Interstitial N in monoclinic ZrO2 (charge 0, spin 1/2, about C1 symmetry, nucleus: Zr with 7 O at 2.08 to 2.32 Å and 1 N at 2.22 Å, 2.22 Å from the atom with the most spin) was studied in PBEsol on HSE06 geometries (remark: this charge is never the stable one), where its ⁹¹Zr quadrupole coupling constant C_Q equals 29.3 MHz and its spin density integrated over the atom's Voronoi cell equals -0.008 electrons.